Computed values

formula	space group	system	method	calculated band gap [eV]	measured
Co5NiGe4	Pm	-	HSE06	0.00	-
rhombohedral Bi	-	(10-10) plane strained biaxially by -1%	r2SCAN+D3(BJ)	0.00	unstrained Bi (R-3m): smallest direct gap = 0.01 eV (0 K, L-point gap of a semimetal, indirect band overlap)